First-principles data

* gas-phase reaction Zr(N(CH3)2)4 + SiH3OH → Zr(N(CH3)2)3(OSiH3) + HN(CH3)2, second reactant: a molecular model of a lone silanol, in its smallest model; surface modeled: silica: ωB97X-D3(BJ) length of the newly formed Zr–O bond in the first product 1.99 Å, Mayer's bond order for the new zirconium-oxygen bond in the first-listed product 0.76, partial atomic charge (Hirshfeld) on Zr in product 1 0.72 e, length of the newly formed H–N bond in the second product 1.01 Å, Mayer bond order between the newly bonded H and N atoms in the second product 0.98
* second transition state of Zr-O bond breaking during aqueous etching of ZrO₂ with HCl (modeled by the Zr(OH)₃-OZr(OH)₃ cluster), 3 further explicit waters, etchant at 1 mol/L, its parts already together, a path on which the metal first binds the new group; at this point: Zr-O breaks: B3LYP-D4/C-PCM interatomic distance r(Zr-O) for the bond to the departing group 3.163 Å, imaginary frequency (absolute value) 101 cm^-1